crystal  space group  case  method  remark  electron effective mass m* [m_e]
Cs2Rb2BeAsP  R3m  -  HSE06 hybrid DFT  -  0.29
Ag2ZnSiO4  I-4, No. 82  -  DFT (PBEsol)  doubtful: the gap is so narrow that the bands may be inverted  0.27
Na2BaSrBi2  P-4m2, No. 115  -  N12  -  0.11
BaMgBiH  P3m1, No. 156  -  r2SCAN-L  -  0.26
Li4NCl  R-3m  +0.5% biaxial strain in the (0001) plane  DFT-LDA  -  0.41
Ca3MgPAsI2  Pm, No. 6  -  DFT (PBEsol)  -  0.42
LiPbBr3  P21/m  -  optB88-vdW  doubtful  0.68
Sc2AlGaW2O12  P-3, No. 147  -  N12  -  1.54
Li2BaSrAs2  P-3m1  -  DFT (PBEsol)  -  0.41
Ag2GaInO4  P-3m1, No. 164  -  DFT (PBEsol)  -  0.30
CaMg2H6  P4/mmm, No. 123  -  LAK  -  0.51
Mg2Zn2Se3Te  Cm, No. 8  -  DFT (PBEsol)  -  0.13